Computed values

We ran HSE06 on TiBiSe$_2$ (No. 187) and found that its computed bandgap is 0.0 eV.
When LiAg$_2$SbS$_4$ (No. 82) (+1% uniaxial strain along [110], other dimensions held) is calculated with HSE06, the computed bandgap is 2.0 eV.
We ran r2SCAN+rVV10 on Hf$_2$Mn$_2$Al$_3$ (No. 191) (remark: not the ground state) and found that its computed bandgap is 0.0 eV.
When YLaInSn (No. 216) (on the lattice of CaLaInSn) is calculated with LDA (VWN), the computed bandgap is 0.0 eV.